Calculated properties

formula; space group; case; method; remark; electronic DOS in a window of about ±0.4 eV centered on the Fermi energy [states/eV per atom]
W2NiB2; Immm; -; r²SCAN+SOC; -; 0.274
La₅Pd₂Ga; Fmmm, orthorhombic; neutral Ga vacancy defect (v_Ga), 32-atom supercell; r²SCAN+SOC; doubtful: the average over energy may be far from the value at the Fermi level itself, and can even change the other way; 1.076
Pt₃Si; C2/m, monoclinic; Bi-on-Si substitution (Bi_Si), 1-in-8 replacement; r²SCAN; -; 0.324
WMn₂; P6₃/mmc, hexagonal; Fe-on-Mn substitution (Fe_Mn) (site 1 of 2), 1-in-24 replacement; SOGGA; -; 1.218